Computed values

When LaCu5 (F-43m, #216) is calculated with HSE06, the average DOS within approximately ±0.2 eV of the Fermi level is 0.375 states/eV per atom, the Hill-averaged shear modulus G_H is 22.28 GPa, the Young's modulus (Voigt–Reuss–Hill average) is 61.68 GPa, the C11 is 125.3 GPa, the C12 is 70.62 GPa and the C44 is 19.43 GPa.

When IrIn2 (Fm-3m, #225) (on the lattice of IrPb2) is calculated with r2SCAN, the average DOS within approximately ±0.2 eV of the Fermi level is 0.521 states/eV per atom, the mean carrier speed at the Fermi energy is 7.846 10⁵ m/s, the Hill-averaged shear modulus G_H is 29.31 GPa, the Young's modulus (Voigt–Reuss–Hill average) is 74.02 GPa, the C11 is 88.90 GPa and the C12 is 33.61 GPa.